| Crystal | Case | Method | Remark | Result |
|---|---|---|---|---|
| a-InGaZnO (In:Ga:Zn = 2:1:1) | O atom (bonded to 1 In, 1 Ga and 1 Zn; to 2 Ga and 1 Zn without the defect; 1.77 Å from the defect) at an O vacancy (charge +2; the missing O was bonded to 2 In and 2 Ga; nearest metals In at 2.2 Å, In at 2.5 Å, Ga at 2.5 Å, Ga at 2.6 Å and In at 3.0 Å) | DFT (r2SCAN) | not checked against measurements; a learned potential made the glass; includes a lasting rearrangement of the glass; without the cell's charged background, about 0.2 eV higher per unit of positive charge; with the core hole its sign may differ | initial-state ΔBE(O 1s) vs. the O mean in the defect-free film -0.19 eV; O 1s binding energy shift in the initial-state approximation, relative to the same atom without the defect 0.15 eV |
| a-InGaZnO4 model prepared by cooling at 3 K/ps | O atom (bonded to 2 In, 1 Ga and 1 Zn; 3.83 Å from the defect) at interstitial H (charge +1; as a hydroxyl; nearest metals In at 2.6 Å, Zn at 2.6 Å, In at 2.6 Å, Ga at 2.7 Å and Zn at 2.9 Å) | DFT (r2SCAN) | not checked against measurements; a learned potential made the glass; includes a lasting rearrangement of the glass; without the cell's charged background, about 0.2 eV higher per unit of positive charge; with the core hole its sign may differ | initial-state ΔBE(O 1s) vs. the O mean in the defect-free film 0.64 eV; O 1s binding energy shift in the initial-state approximation, relative to the same atom without the defect 0.08 eV |
| a-InGaZnO (In:Ga:Zn = 3:1:1) | O atom (bonded to 1 In and 2 Ga; 3.64 Å from the defect) at interstitial H (charge +1; as a hydroxyl; nearest metals In at 2.6 Å, Zn at 2.7 Å, In at 2.7 Å, Ga at 2.7 Å and In at 2.8 Å) | DFT (r2SCAN) | not checked against measurements; a learned potential made the glass; without the cell's charged background, about 0.2 eV higher per unit of positive charge; with the core hole its sign may differ | initial-state ΔBE(O 1s) vs. the O mean in the defect-free film 0.47 eV; O 1s binding energy shift in the initial-state approximation, relative to the same atom without the defect 0.03 eV |
| a-InGaZnO (In:Ga:Zn = 4:1:1) | O atom (bonded to 4 In; to 3 In without the defect; 2.76 Å from the defect) at interstitial H (charge +1; as a hydroxyl; nearest metals Zn at 2.2 Å, Zn at 2.3 Å, In at 2.7 Å, In at 2.7 Å and In at 2.8 Å) | DFT (r2SCAN) | not checked against measurements; a learned potential made the glass; includes a lasting rearrangement of the glass; without the cell's charged background, about 0.2 eV higher per unit of positive charge; with the core hole its sign may differ | initial-state ΔBE(O 1s) vs. the O mean in the defect-free film 0.09 eV; O 1s binding energy shift in the initial-state approximation, relative to the same atom without the defect 0.78 eV |
| a-InGaZnO (In:Ga:Zn = 3:2:1) | O atom (bonded to 2 In and 2 Ga; 3.33 Å from the defect) at interstitial H (charge -1; as a hydroxyl; nearest metals Ga at 2.3 Å, Zn at 2.5 Å, Ga at 2.6 Å, In at 2.8 Å and In at 2.8 Å) | DFT (r2SCAN) | not checked against measurements; a learned potential made the glass; metals trap two of the electrons, and in HSE06 such forms are almost never as stable as charge +1; includes a lasting rearrangement of the glass; without the cell's charged background, about 0.2 eV higher per unit of positive charge; with the core hole its sign may differ | initial-state ΔBE(O 1s) vs. the O mean in the defect-free film -0.23 eV; O 1s binding energy shift in the initial-state approximation, relative to the same atom without the defect -0.15 eV |
| a-In-Zn-O (cation ratio In:Zn = 1:2) | O atom (bonded to 1 In and 3 Zn; 3.93 Å from the defect) at an O vacancy (charge +2; the missing O was bonded to 3 In and 2 Zn; nearest metals Zn at 2.2 Å, In at 2.4 Å, In at 2.4 Å, Zn at 2.4 Å and In at 2.6 Å) | DFT (r2SCAN) | not checked against measurements; a learned potential made the glass; without the cell's charged background, about 0.2 eV higher per unit of positive charge; with the core hole its sign may differ | initial-state ΔBE(O 1s) vs. the O mean in the defect-free film 0.39 eV; O 1s binding energy shift in the initial-state approximation, relative to the same atom without the defect 0.20 eV |
| a-Ga-Zn-O (cation ratio Ga:Zn = 5:1) | O atom (bonded to 3 Ga; 2.96 Å from the defect) at interstitial H (charge +1; as a hydroxyl; nearest metals Ga at 2.4 Å, Ga at 2.6 Å, Ga at 2.6 Å, Ga at 2.8 Å and Ga at 3.4 Å) | DFT (r2SCAN) | not checked against measurements; a learned potential made the glass; includes a lasting rearrangement of the glass; without the cell's charged background, about 0.2 eV higher per unit of positive charge; with the core hole its sign may differ | initial-state ΔBE(O 1s) vs. the O mean in the defect-free film -0.40 eV; O 1s binding energy shift in the initial-state approximation, relative to the same atom without the defect -0.11 eV |
| a-InGaZnO (In:Ga:Zn = 1:3:2) | O atom (neighbours Ga at 1.83 Å (which has 4 O), In at 2.16 Å (5 O), In at 2.30 Å (5 O), In at 2.55 Å (4 O); 2.75 Å from the defect) at an O vacancy holding one H (charge -1; as H on metal; the missing O was bonded to 2 In, 1 Ga and 1 Zn; nearest metals Ga at 1.8 Å, In at 1.9 Å, Zn at 2.6 Å, In at 3.0 Å and Ga at 3.6 Å) | DFT (r2SCAN) | not checked against measurements; a learned potential made the glass; it may ionize in a larger cell; metals trap two of the electrons, and in HSE06 such forms are almost never as stable as charge +1; without the cell's charged background, about 0.2 eV higher per unit of positive charge; with the core hole its sign may differ | initial-state ΔBE(O 1s) vs. the O mean in the defect-free film 0.53 eV; O 1s binding energy shift in the initial-state approximation, relative to the same atom without the defect 0.49 eV |
| a-InGaZnO (In:Ga:Zn = 1:4:1) | O atom (neighbours Ga at 1.85 Å (which has 4 O), Ga at 1.86 Å (4 O), Ga at 1.97 Å (5 O)), defect-free, quenched sample 2 | DFT (r2SCAN) | not checked against measurements; a learned potential made the glass | initial-state ΔBE(O 1s) vs. the O mean in the defect-free film 0.11 eV |
| a-InGaZnO (In:Ga:Zn = 1:1:2) | O atom (bonded to 4 Zn; 3.39 Å from the defect) at interstitial H (charge +1; as a hydroxyl; nearest metals Ga at 2.3 Å, Zn at 2.4 Å, Zn at 2.5 Å, Zn at 2.6 Å and In at 3.1 Å) | DFT (r2SCAN) | not checked against measurements; a learned potential made the glass; without the cell's charged background, about 0.2 eV higher per unit of positive charge; with the core hole its sign may differ | initial-state ΔBE(O 1s) vs. the O mean in the defect-free film -0.03 eV; O 1s binding energy shift in the initial-state approximation, relative to the same atom without the defect 0.15 eV |
| a-InGaZnO (In:Ga:Zn = 1:2:1) | O atom (bonded to 1 In, 1 Ga and 1 Zn; to 1 In, 1 Ga and 2 Zn without the defect; 3.92 Å from the defect) at an O vacancy holding two H (charge 0; as two H on metals; the missing O was bonded to 1 In, 2 Ga and 1 Zn; nearest metals Ga at 1.8 Å, Ga at 2.1 Å, In at 2.1 Å, Zn at 2.6 Å and Zn at 3.6 Å) | DFT (r2SCAN) | not checked against measurements; a learned potential made the glass; with the core hole its sign may differ | initial-state ΔBE(O 1s) vs. the O mean in the defect-free film -0.19 eV; O 1s binding energy shift in the initial-state approximation, relative to the same atom without the defect -0.20 eV |
| amorphous In-Ga-Zn oxide (In:Ga:Zn = 2:2:1) | O atom (bonded to 2 In and 1 Ga; 3.36 Å from the defect) at interstitial H (charge +1; as a hydroxyl; nearest metals Ga at 2.2 Å, Ga at 2.5 Å, Ga at 2.7 Å, In at 2.8 Å and Ga at 3.3 Å) | DFT (r2SCAN) | not checked against measurements; a learned potential made the glass; without the cell's charged background, about 0.2 eV higher per unit of positive charge; with the core hole its sign may differ | initial-state ΔBE(O 1s) vs. the O mean in the defect-free film -0.50 eV; O 1s binding energy shift in the initial-state approximation, relative to the same atom without the defect 0.02 eV |
| a-In-Ga-O (cation ratio In:Ga = 3:1) | O atom (bonded to 4 In; 3.41 Å from the defect) at interstitial H (charge -1; as H on metal; nearest metals In at 1.9 Å, In at 2.0 Å, Ga at 3.0 Å, In at 3.1 Å and In at 3.4 Å) | DFT (r2SCAN) | not checked against measurements; a learned potential made the glass; usually not the lowest form at this charge; includes a lasting rearrangement of the glass; without the cell's charged background, about 0.2 eV higher per unit of positive charge; with the core hole its sign may differ | initial-state ΔBE(O 1s) vs. the O mean in the defect-free film 0.10 eV; O 1s binding energy shift in the initial-state approximation, relative to the same atom without the defect 0.26 eV |
| a-InGaZnO (In:Ga:Zn = 2:1:2) | O atom (bonded to 3 In and 1 Zn; 3.00 Å from the defect) at interstitial H (charge +1; as a hydroxyl; nearest metals Ga at 2.3 Å, Zn at 2.5 Å, In at 2.5 Å, Ga at 2.6 Å and Zn at 2.9 Å) | DFT (r2SCAN) | not checked against measurements; a learned potential made the glass; without the cell's charged background, about 0.2 eV higher per unit of positive charge; with the core hole its sign may differ | initial-state ΔBE(O 1s) vs. the O mean in the defect-free film 0.11 eV; O 1s binding energy shift in the initial-state approximation, relative to the same atom without the defect 0.10 eV |
| a-InGaZnO (In:Ga:Zn = 4:2:3) | O atom (neighbours Ga at 1.91 Å (which has 4 O), Zn at 2.03 Å (4 O), In at 2.11 Å (4 O), In at 2.22 Å (5 O); 2.43 Å from the defect) at an O vacancy (charge +2; the missing O was bonded to 2 In, 1 Ga and 1 Zn; nearest metals In at 2.0 Å, Zn at 2.3 Å, Ga at 2.3 Å, In at 2.7 Å and In at 3.4 Å) | DFT (r2SCAN) | not checked against measurements; a learned potential made the glass; the structure isn't a minimum in HSE06; without the cell's charged background, about 0.2 eV higher per unit of positive charge; with the core hole its sign may differ | initial-state ΔBE(O 1s) vs. the O mean in the defect-free film 0.78 eV; O 1s binding energy shift in the initial-state approximation, relative to the same atom without the defect 0.59 eV |
| a-InGaZnO (In:Ga:Zn = 5:1:3) | O atom (bonded to 1 In, 1 Ga and 2 Zn; 2.97 Å from the defect) at interstitial H (charge +1; as a hydroxyl; nearest metals Zn at 2.3 Å, Zn at 2.6 Å, In at 2.6 Å, In at 2.6 Å and Ga at 2.8 Å) | DFT (r2SCAN) | not checked against measurements; a learned potential made the glass; without the cell's charged background, about 0.2 eV higher per unit of positive charge; with the core hole its sign may differ | initial-state ΔBE(O 1s) vs. the O mean in the defect-free film -0.22 eV; O 1s binding energy shift in the initial-state approximation, relative to the same atom without the defect 0.09 eV |
| a-InGaZnO (In:Ga:Zn = 5:1:6) | O atom (bonded to 1 In, 2 Ga and 1 Zn; 2.87 Å from the defect) at an O vacancy holding one H (charge +1; as H on metal; the missing O was bonded to 1 In, 1 Ga and 1 Zn; nearest metals Ga at 1.8 Å, Zn at 2.0 Å, In at 2.5 Å, Zn at 3.3 Å and In at 3.8 Å) | DFT (r2SCAN) | not checked against measurements; a learned potential made the glass; without the cell's charged background, about 0.2 eV higher per unit of positive charge; with the core hole its sign may differ | initial-state ΔBE(O 1s) vs. the O mean in the defect-free film 0.83 eV; O 1s binding energy shift in the initial-state approximation, relative to the same atom without the defect 0.03 eV |
| amorphous In-Zn oxide (In:Zn = 1:3) | O atom (bonded to 4 Zn; to 1 In and 3 Zn without the defect; 3.52 Å from the defect) at an O vacancy (charge +2; the missing O was bonded to 2 In and 2 Zn; nearest metals In at 2.1 Å, Zn at 2.6 Å, Zn at 2.6 Å, In at 2.7 Å and Zn at 3.2 Å) | DFT (r2SCAN) | not checked against measurements; a learned potential made the glass; includes a lasting rearrangement of the glass; without the cell's charged background, about 0.2 eV higher per unit of positive charge; with the core hole its sign may differ | initial-state ΔBE(O 1s) vs. the O mean in the defect-free film 0.14 eV; O 1s binding energy shift in the initial-state approximation, relative to the same atom without the defect -0.01 eV |
| amorphous In-Zn oxide (In:Zn = 1:1) | O atom (bonded to 4 In; to 3 In without the defect; 2.94 Å from the defect) at interstitial H (charge -1; as a hydroxyl; nearest metals In at 2.6 Å, In at 2.7 Å, In at 2.7 Å, Zn at 2.9 Å and Zn at 3.1 Å) | DFT (r2SCAN) | not checked against measurements; a learned potential made the glass; metals trap two of the electrons, and in HSE06 such forms are almost never as stable as charge +1; includes a lasting rearrangement of the glass; without the cell's charged background, about 0.2 eV higher per unit of positive charge; with the core hole its sign may differ | initial-state ΔBE(O 1s) vs. the O mean in the defect-free film -0.07 eV; O 1s binding energy shift in the initial-state approximation, relative to the same atom without the defect 0.06 eV |
| a-In-Zn-O (cation ratio In:Zn = 1:5) | O atom (bonded to 1 In and 3 Zn; 2.75 Å from the defect) at an O vacancy holding one H (charge -1; as H on metal; the missing O was bonded to 1 In and 3 Zn; nearest metals Zn at 1.8 Å, Zn at 2.2 Å, In at 2.3 Å, Zn at 2.5 Å and Zn at 3.1 Å) | DFT (r2SCAN) | not checked against measurements; a learned potential made the glass; it may ionize in a larger cell; metals trap two of the electrons, and in HSE06 such forms are almost never as stable as charge +1; without the cell's charged background, about 0.2 eV higher per unit of positive charge; with the core hole its sign may differ | initial-state ΔBE(O 1s) vs. the O mean in the defect-free film 0.00 eV; O 1s binding energy shift in the initial-state approximation, relative to the same atom without the defect 0.10 eV |
| a-InGaZnO (In:Ga:Zn = 1:3:6) | O atom (bonded to 3 Zn; 3.56 Å from the defect) at interstitial H (charge -1; as H on metal; nearest metals Zn at 1.7 Å, Zn at 1.7 Å, Zn at 2.9 Å, Ga at 3.0 Å and Zn at 3.3 Å) | DFT (r2SCAN) | not checked against measurements; a learned potential made the glass; usually not the lowest form at this charge; includes a lasting rearrangement of the glass; without the cell's charged background, about 0.2 eV higher per unit of positive charge; with the core hole its sign may differ | initial-state ΔBE(O 1s) vs. the O mean in the defect-free film -0.37 eV; O 1s binding energy shift in the initial-state approximation, relative to the same atom without the defect -0.08 eV |
| amorphous In-Ga-Zn oxide (In:Ga:Zn = 10:1:1) | O atom (bonded to 2 In and 2 Ga; 3.06 Å from the defect) at interstitial H (charge -1; as a hydroxyl; nearest metals In at 2.6 Å, Ga at 2.6 Å, Ga at 2.8 Å, In at 2.8 Å and In at 3.1 Å) | DFT (r2SCAN) | not checked against measurements; a learned potential made the glass; it may ionize in a larger cell; metals trap two of the electrons, and in HSE06 such forms are almost never as stable as charge +1; includes a lasting rearrangement of the glass; without the cell's charged background, about 0.2 eV higher per unit of positive charge; with the core hole its sign may differ | initial-state ΔBE(O 1s) vs. the O mean in the defect-free film -0.08 eV; O 1s binding energy shift in the initial-state approximation, relative to the same atom without the defect 0.24 eV |
| a-Ga-Zn-O (cation ratio Ga:Zn = 1:1) | O atom (bonded to 2 Ga and 2 Zn; 3.01 Å from the defect) at an O vacancy holding one H (charge +1; as H on metal; the missing O was bonded to 2 Ga and 2 Zn; nearest metals Zn at 1.8 Å, Zn at 2.0 Å, Ga at 2.5 Å, Zn at 3.0 Å and Ga at 3.0 Å) | DFT (r2SCAN) | not checked against measurements; a learned potential made the glass; without the cell's charged background, about 0.2 eV higher per unit of positive charge; with the core hole its sign may differ | initial-state ΔBE(O 1s) vs. the O mean in the defect-free film 0.61 eV; O 1s binding energy shift in the initial-state approximation, relative to the same atom without the defect 0.03 eV |
| amorphous In-Zn oxide (In:Zn = 2:1) | O atom (bonded to 3 In and 1 Zn; 3.03 Å from the defect) (the higher in shift of 2 such) at interstitial H (charge -1; as H on metal; nearest metals Zn at 1.7 Å, In at 1.8 Å, Zn at 3.0 Å, In at 3.2 Å and In at 3.3 Å) | DFT (r2SCAN) | not checked against measurements; a learned potential made the glass; usually not the lowest form at this charge; without the cell's charged background, about 0.2 eV higher per unit of positive charge; with the core hole its sign may differ | initial-state ΔBE(O 1s) vs. the O mean in the defect-free film 0.30 eV; O 1s binding energy shift in the initial-state approximation, relative to the same atom without the defect 0.10 eV |